β-Ga2O3, Si–O complex (Si_{Ga}–O_{i}), charge +1, at a 4-fold site of Ga and a 3-fold site of O, Cs symmetry by HSE06 at r2SCAN's lattice -> mean separation of the defect's silicon atom from 4 neighbouring oxygen atoms 1.633 angstrom, d(O–O) at the defect 1.403 angstrom
alpha-quartz GeO2, Hf–Si complex (Hf_{Ge}–Si_{Ge}), q = 0, point group C1 by RPBE at r2SCAN's lattice -> mean separation of the defect's silicon atom from 4 neighbouring oxygen atoms 1.639 angstrom
bixbyite In2O3 (space group No. 206), Si–Si complex (Si_{In}–Si_{In}), q = +2, point group C1 by HSE06 at r2SCAN's lattice (remark: further local modes may be missing) -> mean bond length d_Si–O over 4 bonds of the defect Si whose shortest bond to O is the longer of the two 1.685 angstrom, avg. Si–O separation (4 O neighbours, Si of the defect nearer to its closest O) 1.681 angstrom